DFT results

At the r2SCAN+U level, Rb2CuCdF6 (space group Cmmm) shows a mean Bader charge (Rb) of 0.91 e, a mean Bader charge (Cu) of 1.45 e, a mean Bader charge (Cd) of 1.50 e and a mean Bader charge (F) of -0.79 e. At the r²SCAN level, Sn$_2$AgPt (space group P$\bar{3}$m1, #164) shows a states at Fermi level with spin-orbit coupling of 0.36 per eV per atom.